Calculated properties

PBE gives Ta2NbN3 [P-62m] (at 2 GPa) a computed bandgap of 0.0 eV.

r2SCAN gives rhombohedral NbTaCSi [R3m, no. 160] (10 GPa) a computed bandgap of 0.0 eV.